- α-cristobalite SiO2(101) with 4.9 single silanols per nm², band of the Si-O stretch of O bonded to Si and Y (the lower in wavenumber of 2 such; one mode per cell) at the reacting site after the step Y-O-H* + HfCl4 → Y-O-HfCl3* + HCl (earlier: YCp3 binds at O-H and loses Cp as CpH, then H2O replaces the grafted group's Cp with OH, releasing CpH (twice)), 1.6 nm² cell: rev-vdW-DF2 (remark: one OH had gained or lost an atom beforehand, which the equation doesn't show; the product may have lower forms) mean length of the stretching bonds 1.595 Å